ordered Zr0.5Ti0.5GeSi [F222, orthorhombic], neutral antisite Zr on the Ge sublattice, 36-atom supercell, referenced to the pure elements by PET-OMAD-S (machine-learned potential) => energy of formation 0.6 eV
ordered SnS1.5Te0.5 [Ima2, orthorhombic], neutral S vacancy (site 2 of 2), 24-atom supercell, referenced to the pure elements by r2SCAN meta-GGA => energy of formation 1.5 eV
ordered Nb0.5Ta0.5Mo [I4/mmm, tetragonal], neutral Nb vacancy, biaxially strained by -3% in the (001) plane, supercell of 32 atoms, pure-element chemical potentials by MACE-MPA-0 (machine-learned potential) => energy of formation 3.4 eV
HfTiRuN3 [P3m1], neutral Ru vacancy, 24-atom cell, from the pure elements by PET-OMAD-S (machine-learned potential) => energy of formation -1.7 eV
yttrium oxytelluride (Y2O2Te) [I4/mmm, tetragonal], neutral O vacancy, 25-atom supercell, referenced to the pure elements by r2SCAN meta-GGA => energy of formation 6.9 eV
Si4CGe3 [Amm2], neutral C-on-Si antisite (next to 4 Ge), 32-atom cell, from the pure elements by PET-MAD-S 1.6 (machine-learned potential) => energy of formation 1.2 eV
RhIrO4 [Cmmm, orthorhombic], neutral O vacancy (next to 2 Ir and 1 Rh), 24-atom supercell, referenced to the pure elements by r2SCAN meta-GGA (remark: doubtful: it includes the strain energy of another functional's geometry) => energy of formation 3.5 eV
zinc tin nitride (ZnSnN2) [R3m, rhombohedral], neutral interstitial H atom, 28-atom supercell, referenced to the pure elements by r2SCAN meta-GGA => energy of formation -0.1 eV
ordered In0.5Ga0.25Al0.25N [Cm, monoclinic], neutral Al vacancy, 32-atom supercell, referenced to the pure elements by DFT (PBE) => energy of formation 8.3 eV
In2Al5As7 [I-4m2], neutral Al-on-As antisite (site 4 of 4), 28-atom cell, from the pure elements by DFT (PBEsol) => energy of formation 3.5 eV
nickel diselenide (NiSe2) [Pa-3, cubic], neutral Ni vacancy, Ni-rich limit, 24-atom supercell by DFT (PBE) (remark: doubtful: it includes the strain energy of another functional's geometry) => energy of formation 0.8 eV
Sr3ZrTi2O9 [P-3m1], neutral Zr-on-Ti antisite, 30-atom cell, from the pure elements by DFT-LDA (remark: doubtful) => energy of formation 0.0 eV
germanium nitride (Ge3N4) [I-43d, cubic], neutral interstitial N, Ge-rich limit, 28-atom supercell by DFT (PBE) => energy of formation 4.0 eV
SiCO4 [P2], neutral O vacancy (site 2 of 6), 36-atom cell, from the pure elements by DFT (PBE) (remark: doubtful: it includes the strain energy of another functional's geometry) => energy of formation 4.0 eV
C15 ZrZn2 [Fd-3m, cubic], neutral interstitial B atom, Zr-rich limit, 24-atom supercell by r2SCAN meta-GGA => energy of formation 1.2 eV
Sn2Si3Ge5 [Cm], neutral Ge vacancy (site 4 of 5), 30-atom cell, from the pure elements by DFT (PBE) (remark: doubtful) => energy of formation 2.2 eV
6H-silicon carbide, neutral C vacancy (site 3 of 3), C-rich limit, 48-atom supercell by revPBE+D3(BJ) (remark: doubtful: it includes the strain energy of another functional's geometry) => energy of formation 4.4 eV
CaMg3O8 [R-3, rhombohedral], neutral Mg vacancy, 24-atom supercell, referenced to the pure elements by DFT (PBE) (remark: doubtful: it includes the strain energy of another functional's geometry) => energy of formation 7.3 eV
pentatantalum trisilicide (Ta5Si3) [Fmmm, orthorhombic], neutral Ta vacancy (4-fold site), Si-rich limit, 32-atom supercell by DFT-LDA => energy of formation 1.7 eV
Hf2CN [R-3m, rhombohedral], neutral N vacancy, 32-atom supercell, referenced to the pure elements by r2SCAN meta-GGA (remark: doubtful: it includes the strain energy of another functional's geometry) => energy of formation 3.8 eV
Zn2SSe [R3m], neutral S interstitial, 28-atom cell, from the pure elements by SevenNet-l3i5 (machine-learned potential) => energy of formation 1.8 eV
Ti8C5 [R-3m, rhombohedral], neutral C vacancy (site 1 of 3), C-rich limit, 26-atom supercell by PET-OMat-S (machine-learned potential) => energy of formation 2.7 eV
PbRu3O8 [Cmmm, orthorhombic], neutral interstitial O, 24-atom supercell, referenced to the pure elements by optB86b-vdW (remark: doubtful: it includes the strain energy of another functional's geometry) => energy of formation 1.1 eV
InGaAlAs3 [P3m1], neutral Ga-on-Al antisite, 24-atom cell, from the pure elements by DFT (PBEsol) => energy of formation 0.3 eV
PbGeSi4 [P3m1, trigonal], neutral Si vacancy (site 2 of 4), 24-atom supercell, referenced to the pure elements by r2SCAN meta-GGA => energy of formation 0.2 eV
strontium carbide-II, neutral C vacancy, Sr-rich limit, 24-atom supercell by SevenNet-0 (machine-learned potential) => energy of formation 2.7 eV
GeBi2Te4 [R-3m, rhombohedral], neutral antisite Bi on the Ge sublattice, 28-atom supercell, referenced to the pure elements by rev-vdW-DF2 => energy of formation 0.3 eV
HfNbCrN3 [P3m1, trigonal], neutral Hf vacancy, 24-atom supercell, referenced to the pure elements by PW91 (remark: doubtful: it includes the strain energy of another functional's geometry) => energy of formation 1.2 eV
Cd2SeTe [P-4m2], neutral Se vacancy, 32-atom cell, from the pure elements by PET-OMAD-S+D3(BJ) (machine-learned potential) => energy of formation 2.6 eV
Li2BaTa2O7 [I4/mmm, tetragonal], neutral Ta vacancy, 24-atom supercell, referenced to the pure elements by PET-OMat-S (machine-learned potential) => energy of formation 17.2 eV
Hg2Zn2S3Se [P3m1], neutral S vacancy (next to 1 Hg and 3 Zn), 32-atom cell, from the pure elements by r2SCAN meta-GGA => energy of formation 2.1 eV
defect chalcopyrite zinc gallium telluride [I-4, tetragonal], neutral Ga vacancy (site 2 of 2), 35-atom supercell, referenced to the pure elements by vdW-DF-cx (remark: doubtful: it includes the strain energy of another functional's geometry) => energy of formation 2.3 eV